First-principles data

Q: What does crystal optics for second-harmonic generation (r2SCAN's bands, shifted to HSE06's gap) give for LiGaS2 [Pna21] (wavelength: 2090)?
A: The birefringence value (Δn) at λ = 2090 nm is 0.041 and the shortest phase-matching SHG output wavelength is 654 nm.